Simulation summary

crystal	symmetry	case	method	remark	result
trigonal NaFeAlH6	P312	neutral iron vacancy, 72-atom supercell	r2SCAN+rVV10	-	calculated largest eigenvalue gap in the neighborhood of the Fermi level 1.452 eV
cubic Hf4Ru7Ge6	Im-3m	yttrium on the hafnium site, substitution level 1/8	rev-vdW-DF2	doubtful: it includes the strain energy of another functional's geometry	ΔE_sub 0.0 eV